Calculated properties

| Compound | System | Functional | Remark | Result |
|---|---|---|---|---|
| an isolated pair of neutral Be and Sb atoms | lowest electronic state found, spin-unrestricted | scalar-relativistic r2SCAN | - | N_α − N_β at R = 1.5 Å 1; N_α − N_β at R = 1.6 Å 1; N_α − N_β at R = 1.8 Å 1; N_α − N_β at R = 2 Å 1; N_α − N_β at R = 2.2 Å 3 |
| pair of neutral B and Rh atoms in vacuum | lowest electronic state found, spin-unrestricted | scalar-relativistic r2SCAN | - | N_α − N_β at R = 1.1 Å 0.00; N_α − N_β at R = 1.2 Å 0.00; N_α − N_β at R = 1.3 Å 0.00; N_α − N_β at R = 1.4 Å 0.00 |
| pair of neutral Be and Si atoms in vacuum | lowest electronic state found, spin-unrestricted | scalar-relativistic r2SCAN | spin-contaminated, so the true ground state's may differ | N_α − N_β at R = 1.5 Å 2; N_α − N_β at R = 1.6 Å 2; N_α − N_β at R = 1.8 Å 2; N_α − N_β at R = 2 Å 2 |
| pair of neutral Xe and Ir atoms in vacuum | lowest electronic state found, spin-unrestricted | scalar-relativistic r2SCAN | - | N_α − N_β at R = 1.5 Å 1; N_α − N_β at R = 1.6 Å 1; N_α − N_β at R = 1.8 Å 1; N_α − N_β at R = 2 Å 1; N_α − N_β at R = 2.2 Å 1; N_α − N_β at R = 2.4 Å 1 |